Calculated properties

When transjordanite (Ni2P) is calculated with DFT-r2SCAN, the shear elastic modulus is 44 GPa and the elastic modulus is 122 GPa. When the (010) surface of Ti3CSe in Cmcm is calculated with DFT-r2SCAN, the work function φ is 4.32 eV.